Relaxed structures from a DFT study of Sn on Si's site at the threading edge (a-type) dislocation in SiC (P63mc)

They can include metastable forms and reference structures, such as a clean host or a free molecule. Learned potentials proposed many of the starting structures, and made any amorphous part.

The defect in the dipole's cell (C240Si239Sn, charge +2), relaxed in r2SCAN:
480
Lattice="13.9724 -16.1839 0.0157 16.7774 16.1839 -0.0009 0 0 10.0766" pbc="T T T"
Si 4.809 -0.771 0.049
Si 16.011 -0.397 0.009
Si 19.155 -0.272 0.03
Si 23.357 -0.274 0.011
Si 4.055 2.113 0.009
Si 7.648 2.107 0.019
Si 9.012 4.917 0.002
Si 7.102 -0.8 0.077
C 5.957 -3.48 1.848
C 19.73 2.589 1.843
C 22.644 2.552 1.844
C 14.853 -13.97 1.899
C 13.502 -11.277 1.897
C 16.632 -11.318 1.908
C 10.441 -11.242 1.887
C 9.007 -8.587 1.881
C 12.042 -8.603 1.892
C 15.116 -8.593 1.9
C 18.228 -8.578 1.907
C 21.331 -8.545 1.909
C 7.483 -6.014 1.875
C 10.502 -5.96 1.886
C 13.525 -5.905 1.895
C 16.608 -5.855 1.899
C 19.736 -5.764 1.911
C 22.885 -5.753 1.907
C 8.897 -3.367 1.884
C 3.025 -3.27 1.886
C 11.839 -3.222 1.895
C 14.873 -3.168 1.898
C 18.001 -3.079 1.903
C 21.296 -3.053 1.859
C 24.583 -3.064 1.907
C 4.711 -0.668 1.914
C 7.268 -0.737 1.921
C 1.872 -0.488 1.867
C 9.975 -0.527 1.876
C 12.942 -0.453 1.889
C 15.983 -0.4 1.899
C 26.529 -0.405 1.9
C 29.605 -0.442 1.895
C 19.008 -0.196 1.9
C 23.495 -0.213 1.868
C 4.117 2.096 1.898
C 7.513 2.063 1.905
C 10.783 2.217 1.895
C 13.89 2.294 1.888
C 25.517 2.334 1.877
C 28.524 2.252 1.89
C 16.875 2.378 1.872
C 5.824 4.814 1.894
C 8.981 4.887 1.902
C 12.107 4.975 1.894
C 15.163 5.031 1.885
C 18.152 5.112 1.873
C 21.184 5.143 1.88
C 24.217 5.053 1.873
C 22.725 7.649 1.877
C 10.468 7.675 1.894
C 13.562 7.7 1.888
C 16.608 7.719 1.883
C 19.648 7.693 1.879
C 21.199 10.211 1.874
C 18.175 10.329 1.882
C 12.047 10.394 1.888
C 15.134 10.38 1.885
C 16.818 13.031 1.885
C 13.755 13.066 1.887
Si 13.219 -14.857 2.526
Si 11.928 -12.159 2.524
Si 15.022 -12.185 2.524
Si 10.507 -9.487 2.524
Si 13.567 -9.496 2.526
Si 16.668 -9.5 2.527
Si 19.788 -9.511 2.527
Si 9.003 -6.859 2.524
Si 5.946 -6.823 2.523
Si 12.028 -6.839 2.525
Si 15.087 -6.793 2.526
Si 18.2 -6.735 2.527
Si 21.318 -6.688 2.53
Si 4.444 -4.265 2.519
Si 7.452 -4.311 2.521
Si 10.416 -4.218 2.525
Si 13.4 -4.124 2.525
Si 16.491 -4.052 2.526
Si 26.119 -3.997 2.533
Si 19.693 -3.91 2.529
Si 22.924 -3.917 2.531
Si 5.976 -1.811 2.536
Si 8.7 -1.648 2.537
Si 3.207 -1.527 2.54
Si 11.546 -1.45 2.525
Si 14.547 -1.386 2.518
Si 17.656 -1.298 2.511
Si 24.877 -1.287 2.535
Si 28.001 -1.346 2.53
Sn 21.342 -0.941 2.536
Si 5.735 0.991 2.471
Si 9.286 1.206 2.508
Si 2.383 1.264 2.506
Si 12.44 1.326 2.517
Si 15.48 1.385 2.514
Si 26.935 1.365 2.524
Si 18.423 1.52 2.502
Si 23.967 1.493 2.522
Si 4.215 3.916 2.502
Si 7.425 3.903 2.502
Si 10.598 4.026 2.513
Si 13.685 4.09 2.517
Si 25.668 4.091 2.52
Si 16.704 4.156 2.514
Si 19.673 4.31 2.524
Si 22.686 4.278 2.527
Si 8.93 6.726 2.517
Si 12.035 6.782 2.518
Si 15.1 6.811 2.519
Si 18.124 6.848 2.52
Si 24.244 6.78 2.522
Si 21.181 6.856 2.523
Si 19.66 9.414 2.522
Si 10.472 9.501 2.516
Si 13.581 9.49 2.518
Si 16.634 9.473 2.52
Si 15.249 12.149 2.518
Si 18.263 12.074 2.522
Si 17.073 14.798 2.517
Si 21.18 1.947 2.642
C 5.953 -1.871 4.333
C 13.266 -14.866 4.425
C 11.947 -12.169 4.419
C 15.039 -12.189 4.423
C 10.509 -9.498 4.414
C 13.573 -9.502 4.421
C 16.675 -9.5 4.429
C 19.791 -9.523 4.435
C 9.002 -6.869 4.406
C 5.942 -6.83 4.402
C 12.023 -6.848 4.416
C 15.083 -6.798 4.425
C 18.206 -6.726 4.434
C 21.32 -6.689 4.437
C 4.441 -4.283 4.388
C 7.45 -4.328 4.392
C 10.406 -4.234 4.405
C 13.378 -4.135 4.419
C 16.478 -4.053 4.431
C 26.152 -4.009 4.434
C 22.957 -3.926 4.446
C 19.713 -3.845 4.444
C 8.726 -1.686 4.4
C 3.241 -1.531 4.404
C 11.506 -1.465 4.414
C 14.486 -1.407 4.413
C 28.058 -1.357 4.422
C 17.585 -1.327 4.399
C 24.957 -1.304 4.423
C 5.679 1.044 4.417
C 9.261 1.186 4.423
C 2.418 1.257 4.416
C 12.385 1.31 4.421
C 15.415 1.376 4.417
C 23.99 1.436 4.408
C 26.981 1.35 4.417
C 18.328 1.549 4.405
C 21.16 1.701 4.369
C 4.219 3.919 4.412
C 7.416 3.872 4.415
C 10.582 4.01 4.417
C 13.663 4.075 4.417
C 16.681 4.15 4.411
C 25.672 4.069 4.414
C 22.683 4.231 4.403
C 19.664 4.268 4.402
C 8.923 6.711 4.419
C 12.029 6.77 4.418
C 15.095 6.8 4.413
C 18.121 6.834 4.404
C 21.177 6.839 4.4
C 24.241 6.768 4.406
C 19.66 9.402 4.399
C 10.477 9.49 4.421
C 13.59 9.479 4.415
C 16.643 9.465 4.407
C 15.279 12.14 4.41
C 18.284 12.067 4.4
C 17.122 14.789 4.409
C 21.884 -1.222 4.566
Si 14.879 -13.97 5.048
Si 10.449 -11.257 5.045
Si 13.513 -11.283 5.044
Si 16.636 -11.319 5.042
Si 9.005 -8.599 5.044
Si 12.041 -8.615 5.044
Si 15.115 -8.601 5.045
Si 18.231 -8.582 5.047
Si 21.33 -8.554 5.049
Si 7.478 -6.034 5.045
Si 10.494 -5.979 5.045
Si 13.514 -5.92 5.045
Si 16.6 -5.865 5.047
Si 19.751 -5.753 5.048
Si 3.044 -3.288 5.038
Si 11.813 -3.244 5.045
Si 14.842 -3.188 5.046
Si 4.785 -0.693 5.008
Si 12.88 -0.466 5.048
Si 26.599 -0.417 5.043
Si 23.512 -0.313 5.05
Si 7.51 2.032 5.043
Si 4.11 2.113 5.027
Si 10.753 2.217 5.042
Si 28.557 2.242 5.047
Si 13.836 2.291 5.046
Si 25.536 2.3 5.047
Si 22.632 2.483 5.041
Si 5.821 4.806 5.033
Si 8.971 4.871 5.03
Si 12.092 4.969 5.037
Si 15.143 5.03 5.041
Si 24.215 5.035 5.045
Si 18.149 5.103 5.045
Si 21.183 5.119 5.035
Si 22.721 7.637 5.041
Si 10.467 7.665 5.035
Si 13.562 7.694 5.038
Si 16.61 7.712 5.039
Si 19.648 7.682 5.04
Si 21.195 10.195 5.042
Si 18.183 10.32 5.037
Si 12.063 10.384 5.037
Si 15.147 10.372 5.037
Si 16.847 13.021 5.037
Si 13.794 13.058 5.035
Si 22.898 -5.765 5.05
Si 5.95 -3.53 5.056
Si 8.885 -3.417 5.053
Si 17.988 -3.096 5.054
Si 24.637 -3.074 5.052
Si 21.4 -2.96 5.11
Si 7.245 -0.975 5.098
Si 1.915 -0.499 5.055
Si 9.945 -0.549 5.063
Si 29.657 -0.451 5.051
Si 15.843 -0.381 5.056
Si 18.611 -0.082 5.147
Si 16.799 2.405 5.058
Si 19.738 2.539 5.05
C 14.87 -13.968 6.941
C 13.507 -11.271 6.933
C 16.629 -11.311 6.936
C 10.445 -11.243 6.929
C 9.008 -8.574 6.923
C 12.041 -8.595 6.93
C 15.115 -8.589 6.937
C 18.231 -8.583 6.945
C 21.332 -8.552 6.947
C 7.483 -5.997 6.917
C 10.493 -5.943 6.925
C 13.518 -5.898 6.934
C 16.608 -5.854 6.943
C 19.743 -5.755 6.946
C 22.877 -5.74 6.949
C 5.95 -3.499 6.91
C 3.037 -3.28 6.904
C 8.866 -3.346 6.914
C 11.809 -3.216 6.926
C 14.854 -3.166 6.934
C 17.995 -3.08 6.946
C 24.591 -3.062 6.949
C 5.127 -0.783 6.876
C 6.763 -0.804 6.894
C 2.038 -0.509 6.935
C 9.797 -0.544 6.937
C 12.861 -0.465 6.932
C 29.682 -0.451 6.938
C 15.903 -0.411 6.934
C 26.603 -0.418 6.932
C 18.939 -0.316 6.909
C 23.563 -0.328 6.927
C 4.111 2.114 6.927
C 7.587 2.095 6.936
C 10.796 2.232 6.936
C 28.547 2.248 6.935
C 13.877 2.294 6.936
C 25.527 2.309 6.929
C 16.867 2.365 6.937
C 19.746 2.575 6.905
C 22.638 2.554 6.898
C 5.832 4.795 6.933
C 8.997 4.902 6.925
C 12.111 4.986 6.929
C 15.166 5.033 6.928
C 18.16 5.117 6.92
C 24.214 5.063 6.92
C 21.184 5.176 6.901
C 10.47 7.683 6.93
C 13.566 7.706 6.928
C 16.613 7.727 6.921
C 19.646 7.711 6.914
C 22.725 7.673 6.915
C 21.195 10.223 6.914
C 18.179 10.338 6.916
C 12.05 10.399 6.931
C 15.143 10.387 6.924
C 16.844 13.034 6.918
C 13.775 13.068 6.924
C 21.296 -2.901 6.994
Si 4.573 -2.494 7.543
Si 20.125 0.894 7.547
Si 22.342 0.856 7.545
Si 21.202 3.485 7.549
Si 16.522 -13.109 7.569
Si 13.36 -13.048 7.567
Si 11.995 -10.367 7.564
Si 15.083 -10.392 7.565
Si 18.227 -10.435 7.567
Si 8.973 -10.308 7.564
Si 7.491 -7.712 7.563
Si 10.524 -7.701 7.564
Si 13.567 -7.691 7.564
Si 16.659 -7.678 7.566
Si 19.772 -7.623 7.567
Si 22.876 -7.592 7.571
Si 5.955 -5.185 7.565
Si 8.961 -5.095 7.567
Si 11.965 -5.004 7.563
Si 15.019 -4.97 7.564
Si 18.128 -4.902 7.566
Si 24.483 -4.864 7.569
Si 21.303 -4.802 7.576
Si 7.337 -2.543 7.565
Si 10.242 -2.327 7.561
Si 13.25 -2.257 7.562
Si 16.323 -2.209 7.565
Si 26.251 -2.189 7.567
Si 19.509 -2.098 7.563
Si 23.072 -2.08 7.58
Si 3.75 0.345 7.563
Si 8.083 0.346 7.58
Si 0.56 0.447 7.557
Si 11.226 0.458 7.567
Si 14.28 0.518 7.572
Si 25.172 0.546 7.566
Si 28.212 0.481 7.567
Si 17.273 0.609 7.591
Si 5.84 2.931 7.569
Si 9.128 3.099 7.559
Si 12.279 3.198 7.563
Si 27.082 3.178 7.565
Si 15.317 3.263 7.57
Si 24.142 3.334 7.558
Si 18.256 3.391 7.563
Si 7.389 5.774 7.554
Si 10.522 5.865 7.556
Si 13.614 5.923 7.559
Si 16.642 5.978 7.561
Si 19.661 5.998 7.56
Si 22.72 5.961 7.561
Si 21.189 8.511 7.56
Si 12.019 8.601 7.557
Si 15.096 8.616 7.558
Si 18.14 8.595 7.557
Si 19.724 11.158 7.556
Si 13.63 11.289 7.555
Si 16.7 11.264 7.555
Si 18.418 13.902 7.553
Si 15.376 13.961 7.552
C 8.962 -10.301 9.444
C 7.494 -7.695 9.442
C 5.96 -5.152 9.436
C 8.978 -5.074 9.449
C 4.521 -2.478 9.427
C 7.396 -2.503 9.432
C 3.567 0.371 9.431
C 8.282 0.382 9.436
C 11.337 0.477 9.45
C 20.409 0.887 9.435
C 22.045 0.87 9.433
C 27.046 3.191 9.449
C 24.109 3.337 9.427
C 18.297 3.389 9.428
C 21.203 3.534 9.415
C 16.656 5.98 9.444
C 19.664 6.013 9.438
C 22.723 5.978 9.437
C 21.194 8.524 9.441
C 15.095 8.623 9.449
C 18.138 8.603 9.444
C 19.713 11.166 9.446
C 16.684 11.275 9.449
C 18.372 13.915 9.444
C 15.329 13.97 9.448
C 14.438 -15.725 9.458
C 16.497 -13.103 9.473
C 13.325 -13.038 9.461
C 11.983 -10.357 9.456
C 15.075 -10.384 9.466
C 18.229 -10.437 9.473
C 10.526 -7.69 9.451
C 13.57 -7.678 9.461
C 16.664 -7.669 9.468
C 19.771 -7.613 9.473
C 22.876 -7.587 9.474
C 11.981 -4.983 9.458
C 15.038 -4.952 9.462
C 18.142 -4.884 9.468
C 24.467 -4.856 9.471
C 21.303 -4.805 9.467
C 10.291 -2.299 9.452
C 13.302 -2.237 9.458
C 16.375 -2.187 9.465
C 26.2 -2.181 9.468
C 19.558 -2.071 9.477
C 23.009 -2.08 9.486
C 14.386 0.528 9.46
C 28.129 0.491 9.461
C 17.446 0.6 9.463
C 25.043 0.563 9.453
C 5.848 2.884 9.467
C 9.161 3.11 9.466
C 12.323 3.21 9.46
C 15.367 3.271 9.452
C 7.391 5.774 9.461
C 10.535 5.873 9.46
C 13.631 5.93 9.453
C 12.018 8.608 9.455
C 13.612 11.298 9.451
Si 14.819 -13.961 10.085
Si 13.488 -11.264 10.084
Si 16.613 -11.304 10.087
Si 10.428 -11.232 10.08
Si 9.003 -8.567 10.08
Si 12.038 -8.588 10.082
Si 15.112 -8.583 10.083
Si 18.23 -8.58 10.085
Si 21.333 -8.545 10.087
Si 7.484 -5.978 10.08
Si 10.503 -5.937 10.081
Si 13.529 -5.888 10.082
Si 16.617 -5.846 10.082
Si 19.744 -5.763 10.087
Si 22.879 -5.745 10.085
Si 5.951 -3.438 10.058
Si 3.004 -3.273 10.078
Si 8.9 -3.331 10.08
Si 11.846 -3.199 10.081
Si 14.888 -3.153 10.081
Si 18.025 -3.067 10.079
Si 21.3 -2.953 10.06
Si 24.562 -3.048 10.088
Si 1.909 -0.496 10.057
Si 9.931 -0.518 10.066
Si 12.949 -0.447 10.078
Si 26.502 -0.401 10.087
Si 29.598 -0.44 10.084
Si 10.851 2.247 10.079
Si 13.934 2.309 10.079
Si 25.477 2.326 10.075
Si 28.497 2.257 10.082
Si 16.934 2.381 10.073
Si 19.822 2.571 10.053
Si 22.581 2.552 10.054
Si 5.832 4.798 10.071
Si 12.132 5 10.078
Si 15.187 5.048 10.077
Si 18.184 5.124 10.073
Si 24.199 5.065 10.073
Si 21.189 5.199 10.083
Si 10.477 7.691 10.074
Si 13.57 7.717 10.075
Si 16.616 7.733 10.076
Si 19.65 7.726 10.079
Si 22.73 7.684 10.079
Si 21.199 10.242 10.077
Si 18.168 10.343 10.077
Si 12.041 10.41 10.072
Si 15.13 10.395 10.074
Si 16.806 13.045 10.074
Si 13.739 13.08 10.072

The defect in the dipole's cell (C240Si239Sn, charge -2), relaxed in r2SCAN:
480
Lattice="13.9724 -16.1839 0.0157 16.7774 16.1839 -0.0009 0 0 10.0766" pbc="T T T"
Si 7.482 -5.977 0.007
Si 3.002 -3.274 0.007
Si 8.899 -3.329 0.011
Si 11.851 -3.195 0.009
Si 14.897 -3.143 0.008
Si 18.032 -3.048 0.013
Si 24.555 -3.041 0.018
Si 9.944 -0.521 0.007
Si 12.961 -0.443 0.007
Si 16.021 -0.386 0.014
Si 26.5 -0.396 0.017
Si 23.379 -0.273 0.038
Si 4.051 2.108 0.009
Si 7.652 2.099 0.022
Si 21.187 5.183 0.015
Si 19.649 7.717 0.005
Si 22.726 7.678 0.006
Si 21.197 10.241 0.004
Si 18.166 10.34 0.003
Si 16.803 13.044 0.001
Si 13.733 13.083 -0.001
Si 4.8 -0.777 0.078
Si 7.104 -0.801 0.112
Si 19.136 -0.257 0.086
C 19.739 2.561 1.85
C 14.852 -13.966 1.898
C 13.501 -11.273 1.896
C 16.631 -11.316 1.906
C 10.44 -11.238 1.887
C 9.003 -8.584 1.884
C 12.04 -8.6 1.892
C 15.116 -8.591 1.899
C 18.229 -8.575 1.905
C 21.33 -8.543 1.907
C 7.48 -6.008 1.879
C 10.5 -5.956 1.888
C 13.525 -5.905 1.896
C 16.608 -5.853 1.899
C 19.739 -5.751 1.91
C 22.886 -5.748 1.908
C 5.951 -3.477 1.851
C 8.898 -3.359 1.887
C 3.016 -3.269 1.889
C 11.842 -3.222 1.897
C 14.871 -3.171 1.899
C 17.992 -3.072 1.906
C 24.597 -3.071 1.909
C 21.308 -3.023 1.863
C 7.278 -0.754 1.94
C 4.668 -0.69 1.926
C 1.837 -0.496 1.875
C 10.018 -0.542 1.886
C 12.948 -0.455 1.892
C 15.933 -0.405 1.895
C 26.574 -0.409 1.902
C 29.605 -0.444 1.897
C 18.862 -0.173 1.904
C 23.618 -0.239 1.857
C 4.113 2.092 1.895
C 7.512 2.059 1.904
C 10.779 2.217 1.894
C 13.881 2.297 1.885
C 25.527 2.336 1.877
C 28.529 2.256 1.889
C 16.856 2.391 1.87
C 22.634 2.529 1.862
C 5.822 4.812 1.892
C 8.979 4.887 1.9
C 12.104 4.976 1.892
C 15.16 5.035 1.884
C 24.207 5.048 1.878
C 18.158 5.103 1.877
C 21.184 5.132 1.885
C 22.722 7.649 1.88
C 10.467 7.675 1.892
C 13.561 7.7 1.888
C 16.609 7.716 1.884
C 19.648 7.69 1.882
C 21.195 10.213 1.877
C 18.172 10.327 1.885
C 12.048 10.39 1.889
C 15.133 10.377 1.886
C 16.813 13.029 1.888
C 13.758 13.062 1.889
Si 13.215 -14.86 2.525
Si 11.923 -12.159 2.522
Si 15.02 -12.184 2.521
Si 10.502 -9.486 2.524
Si 13.565 -9.493 2.524
Si 16.67 -9.496 2.524
Si 19.789 -9.508 2.524
Si 9 -6.855 2.525
Si 5.943 -6.823 2.524
Si 12.027 -6.834 2.525
Si 15.091 -6.786 2.525
Si 18.206 -6.72 2.526
Si 21.317 -6.673 2.528
Si 4.442 -4.255 2.517
Si 7.449 -4.295 2.518
Si 10.415 -4.207 2.524
Si 13.405 -4.118 2.526
Si 16.498 -4.038 2.527
Si 26.115 -3.997 2.534
Si 19.699 -3.865 2.533
Si 22.917 -3.891 2.538
Si 5.966 -1.78 2.512
Si 8.715 -1.612 2.523
Si 3.185 -1.509 2.533
Si 11.558 -1.435 2.522
Si 14.536 -1.378 2.521
Si 17.614 -1.27 2.531
Si 24.914 -1.28 2.533
Si 28.013 -1.343 2.529
Sn 21.455 -0.84 2.513
Si 5.731 0.96 2.467
Si 9.294 1.185 2.505
Si 2.374 1.252 2.503
Si 12.445 1.32 2.515
Si 15.48 1.379 2.515
Si 26.934 1.36 2.523
Si 18.407 1.51 2.507
Si 23.97 1.47 2.512
Si 4.213 3.91 2.498
Si 7.425 3.896 2.499
Si 10.597 4.021 2.51
Si 13.687 4.086 2.515
Si 16.705 4.147 2.514
Si 25.659 4.086 2.519
Si 22.672 4.229 2.531
Si 19.684 4.259 2.528
Si 8.928 6.727 2.514
Si 12.033 6.78 2.516
Si 15.099 6.806 2.518
Si 18.126 6.832 2.522
Si 21.179 6.838 2.527
Si 24.237 6.769 2.523
Si 19.66 9.409 2.523
Si 10.467 9.505 2.516
Si 13.578 9.487 2.518
Si 16.633 9.468 2.521
Si 15.246 12.148 2.519
Si 18.26 12.075 2.522
Si 17.064 14.804 2.516
Si 21.169 1.703 2.595
C 5.952 -1.865 4.329
C 13.258 -14.864 4.425
C 11.943 -12.167 4.418
C 15.036 -12.188 4.422
C 10.507 -9.496 4.415
C 13.572 -9.5 4.42
C 16.674 -9.498 4.427
C 19.79 -9.522 4.433
C 9.002 -6.864 4.408
C 5.942 -6.826 4.405
C 12.025 -6.847 4.417
C 15.085 -6.794 4.425
C 18.207 -6.723 4.433
C 21.32 -6.686 4.436
C 4.438 -4.279 4.39
C 7.451 -4.323 4.394
C 10.411 -4.232 4.407
C 13.383 -4.133 4.421
C 16.479 -4.045 4.432
C 26.148 -4.007 4.436
C 19.709 -3.843 4.444
C 8.746 -1.689 4.404
C 3.227 -1.529 4.408
C 11.524 -1.461 4.418
C 14.506 -1.398 4.418
C 28.044 -1.354 4.425
C 17.598 -1.284 4.423
C 24.922 -1.296 4.428
C 5.661 1.048 4.414
C 9.264 1.181 4.423
C 2.409 1.257 4.415
C 12.387 1.309 4.42
C 15.417 1.367 4.417
C 23.966 1.435 4.408
C 26.971 1.352 4.418
C 18.339 1.549 4.405
C 21.125 1.743 4.381
C 4.215 3.92 4.409
C 7.413 3.869 4.414
C 10.581 4.009 4.415
C 13.663 4.072 4.415
C 16.678 4.147 4.411
C 25.667 4.069 4.413
C 22.682 4.241 4.408
C 19.652 4.298 4.405
C 8.921 6.71 4.417
C 12.029 6.767 4.416
C 15.092 6.801 4.413
C 18.113 6.844 4.406
C 21.176 6.845 4.404
C 24.242 6.773 4.409
C 19.657 9.405 4.401
C 10.479 9.484 4.42
C 13.588 9.479 4.416
C 16.638 9.469 4.409
C 15.273 12.141 4.412
C 18.279 12.068 4.402
C 17.108 14.79 4.412
C 22.958 -3.936 4.45
C 21.707 -1.172 4.597
Si 14.872 -13.973 5.045
Si 10.438 -11.26 5.043
Si 13.507 -11.283 5.042
Si 16.634 -11.317 5.038
Si 9.001 -8.597 5.045
Si 12.039 -8.613 5.043
Si 15.115 -8.594 5.043
Si 18.232 -8.572 5.044
Si 21.33 -8.544 5.045
Si 7.477 -6.028 5.044
Si 10.495 -5.974 5.045
Si 13.517 -5.913 5.044
Si 16.605 -5.848 5.045
Si 22.9 -5.752 5.047
Si 19.751 -5.726 5.042
Si 5.948 -3.521 5.048
Si 8.891 -3.415 5.05
Si 3.04 -3.284 5.036
Si 11.82 -3.237 5.044
Si 14.85 -3.173 5.043
Si 24.619 -3.066 5.047
Si 17.989 -3.05 5.046
Si 4.783 -0.705 5.002
Si 12.911 -0.471 5.047
Si 15.933 -0.405 5.041
Si 26.564 -0.42 5.041
Si 23.395 -0.326 5.037
Si 18.99 -0.138 5.001
Si 7.507 2.019 5.038
Si 4.108 2.108 5.02
Si 10.759 2.21 5.038
Si 28.542 2.239 5.044
Si 13.855 2.277 5.042
Si 25.505 2.289 5.041
Si 16.829 2.375 5.048
Si 22.59 2.479 5.031
Si 19.726 2.557 5.038
Si 5.82 4.806 5.029
Si 8.972 4.868 5.026
Si 12.097 4.962 5.034
Si 15.151 5.021 5.038
Si 24.204 5.032 5.044
Si 18.143 5.104 5.042
Si 21.177 5.113 5.032
Si 22.718 7.637 5.042
Si 10.469 7.665 5.032
Si 13.562 7.692 5.036
Si 16.607 7.713 5.039
Si 19.645 7.68 5.039
Si 21.192 10.198 5.042
Si 18.18 10.321 5.037
Si 12.058 10.388 5.036
Si 15.143 10.374 5.038
Si 16.841 13.022 5.037
Si 13.785 13.062 5.034
Si 21.394 -2.91 5.08
Si 7.258 -1.009 5.096
Si 9.962 -0.559 5.064
Si 1.906 -0.505 5.056
Si 29.642 -0.453 5.052
C 14.865 -13.967 6.939
C 13.505 -11.269 6.932
C 16.627 -11.309 6.934
C 10.442 -11.241 6.928
C 9.008 -8.572 6.925
C 12.04 -8.593 6.93
C 15.115 -8.587 6.936
C 18.231 -8.58 6.942
C 21.332 -8.55 6.944
C 7.483 -5.996 6.918
C 10.494 -5.941 6.926
C 13.519 -5.896 6.934
C 16.61 -5.85 6.942
C 19.745 -5.751 6.943
C 22.879 -5.742 6.948
C 5.949 -3.498 6.909
C 3.035 -3.28 6.906
C 8.867 -3.346 6.916
C 11.813 -3.215 6.928
C 14.858 -3.164 6.935
C 17.998 -3.073 6.946
C 24.59 -3.061 6.95
C 5.127 -0.785 6.876
C 6.767 -0.807 6.89
C 2.032 -0.509 6.938
C 9.804 -0.545 6.942
C 12.87 -0.463 6.933
C 15.911 -0.412 6.928
C 26.6 -0.416 6.93
C 29.676 -0.449 6.94
C 18.945 -0.309 6.889
C 23.554 -0.327 6.926
C 4.107 2.112 6.924
C 7.587 2.09 6.935
C 10.797 2.231 6.934
C 13.877 2.293 6.932
C 25.523 2.312 6.925
C 28.543 2.251 6.933
C 16.867 2.361 6.931
C 19.74 2.582 6.911
C 22.636 2.556 6.902
C 5.83 4.795 6.93
C 8.995 4.9 6.922
C 12.111 4.985 6.926
C 15.164 5.032 6.926
C 18.155 5.119 6.921
C 24.212 5.065 6.922
C 21.182 5.175 6.904
C 10.469 7.681 6.929
C 13.564 7.706 6.927
C 16.609 7.728 6.923
C 19.644 7.71 6.916
C 22.723 7.673 6.918
C 21.193 10.223 6.915
C 18.177 10.338 6.918
C 12.049 10.399 6.931
C 15.14 10.388 6.925
C 16.841 13.034 6.92
C 13.772 13.07 6.925
C 21.302 -2.907 6.987
Si 4.573 -2.494 7.547
Si 16.52 -13.111 7.567
Si 13.353 -13.048 7.565
Si 11.989 -10.366 7.563
Si 15.081 -10.389 7.563
Si 18.227 -10.431 7.564
Si 8.965 -10.31 7.566
Si 7.488 -7.713 7.564
Si 10.522 -7.699 7.565
Si 13.567 -7.687 7.563
Si 16.661 -7.668 7.564
Si 19.773 -7.609 7.563
Si 22.876 -7.584 7.568
Si 5.953 -5.183 7.565
Si 8.96 -5.093 7.568
Si 11.968 -5 7.564
Si 15.024 -4.961 7.564
Si 18.134 -4.882 7.564
Si 24.479 -4.857 7.569
Si 21.306 -4.781 7.572
Si 7.337 -2.543 7.57
Si 10.245 -2.326 7.565
Si 13.259 -2.252 7.562
Si 16.335 -2.195 7.562
Si 26.24 -2.185 7.568
Si 19.512 -2.058 7.56
Si 23.059 -2.073 7.58
Si 3.751 0.34 7.566
Si 8.087 0.337 7.586
Si 0.554 0.446 7.558
Si 11.238 0.454 7.568
Si 14.305 0.512 7.564
Si 25.156 0.544 7.558
Si 28.201 0.481 7.566
Si 17.32 0.586 7.555
Si 20.118 0.889 7.555
Si 22.331 0.855 7.555
Si 5.84 2.927 7.567
Si 9.13 3.094 7.557
Si 12.286 3.192 7.559
Si 27.07 3.176 7.562
Si 15.329 3.251 7.563
Si 24.129 3.328 7.561
Si 18.256 3.382 7.565
Si 21.195 3.474 7.555
Si 7.39 5.777 7.551
Si 10.524 5.863 7.553
Si 13.618 5.918 7.557
Si 16.643 5.972 7.561
Si 19.659 5.989 7.562
Si 22.714 5.954 7.563
Si 21.186 8.508 7.561
Si 12.018 8.601 7.555
Si 15.094 8.615 7.558
Si 18.139 8.591 7.558
Si 19.722 11.158 7.558
Si 13.625 11.291 7.555
Si 16.697 11.264 7.556
Si 18.416 13.901 7.555
Si 15.37 13.962 7.554
C 8.958 -10.301 9.447
C 7.491 -7.694 9.444
C 5.957 -5.151 9.436
C 4.517 -2.48 9.429
C 7.394 -2.502 9.438
C 3.565 0.368 9.434
C 8.279 0.375 9.442
C 11.338 0.477 9.45
C 17.437 0.608 9.441
C 25.057 0.571 9.44
C 20.409 0.879 9.449
C 22.048 0.86 9.449
C 27.046 3.196 9.447
C 15.365 3.274 9.446
C 24.105 3.336 9.431
C 18.296 3.389 9.431
C 21.203 3.526 9.421
C 16.655 5.98 9.446
C 19.663 6.011 9.441
C 22.72 5.977 9.44
C 21.192 8.524 9.443
C 18.136 8.602 9.446
C 19.71 11.165 9.447
C 18.369 13.913 9.447
C 15.328 13.97 9.449
C 14.436 -15.724 9.458
C 16.494 -13.102 9.47
C 13.325 -13.035 9.459
C 11.982 -10.354 9.455
C 15.074 -10.382 9.464
C 18.228 -10.436 9.471
C 10.525 -7.688 9.453
C 13.57 -7.676 9.46
C 16.664 -7.666 9.466
C 19.771 -7.61 9.47
C 22.875 -7.587 9.473
C 8.977 -5.074 9.451
C 11.982 -4.984 9.459
C 15.039 -4.95 9.462
C 18.143 -4.879 9.468
C 24.467 -4.856 9.471
C 21.304 -4.8 9.466
C 10.292 -2.303 9.454
C 13.303 -2.237 9.46
C 16.376 -2.184 9.465
C 26.201 -2.179 9.47
C 19.558 -2.063 9.486
C 23.015 -2.08 9.487
C 14.384 0.532 9.454
C 28.133 0.494 9.458
C 5.845 2.884 9.465
C 9.159 3.109 9.464
C 12.321 3.211 9.456
C 7.39 5.773 9.458
C 10.532 5.872 9.458
C 13.628 5.931 9.452
C 12.016 8.607 9.454
C 15.093 8.623 9.45
C 13.61 11.297 9.452
C 16.682 11.274 9.45
Si 14.816 -13.961 10.084
Si 13.485 -11.262 10.082
Si 16.613 -11.304 10.085
Si 10.423 -11.233 10.08
Si 8.999 -8.569 10.083
Si 12.037 -8.586 10.082
Si 15.113 -8.578 10.082
Si 18.233 -8.574 10.082
Si 21.332 -8.54 10.085
Si 10.503 -5.935 10.083
Si 13.533 -5.882 10.082
Si 16.623 -5.836 10.082
Si 19.748 -5.747 10.087
Si 22.872 -5.734 10.087
Si 5.949 -3.436 10.066
Si 21.294 -2.927 10.075
Si 1.901 -0.498 10.069
Si 29.593 -0.438 10.088
Si 10.855 2.243 10.079
Si 13.941 2.306 10.076
Si 25.471 2.323 10.076
Si 28.492 2.259 10.081
Si 16.938 2.37 10.072
Si 22.575 2.538 10.083
Si 19.822 2.557 10.076
Si 5.831 4.795 10.068
Si 9.012 4.914 10.076
Si 12.132 4.996 10.075
Si 15.188 5.041 10.076
Si 18.186 5.111 10.08
Si 24.191 5.056 10.081
Si 10.473 7.692 10.072
Si 13.568 7.715 10.075
Si 16.616 7.726 10.078
Si 12.035 10.412 10.073
Si 15.127 10.394 10.076
